compound; case; functional; remark; relative change in interlayer spacing from the bulk value for cation layers 1 and 2 (layer 1 at the surface, mean of the two faces) [%]; relative change in interlayer spacing from the bulk value for cation layers 2 and 3 (layer 1 at the surface, mean of the two faces) [%]; relative change in interlayer spacing from the bulk value for cation layers 3 and 4 (layer 1 at the surface, mean of the two faces) [%]; relative change in interlayer spacing from the bulk value for cation layers 4 and 5 (layer 1 at the surface, mean of the two faces) [%]
a free-standing (100) film of 8 cation layers cut from tetragonal (P42/nmc) HfO2; indexed on a 3.6 × 3.6 × 5.2 Å cell, with 1 × (O replaced by NH) on each face per 37 Å² cell; r2SCAN+rVV10; "not checked against measurements; it may have no barrier to the lower form; only metastable"; -15.6; 5.2; 0.9; -1.6